compound & space group & method & B0 [GPa] \\
\hline
Al2Pd2MgBa & P-3m1, no. 164 & HSE06 hybrid DFT & 59 \\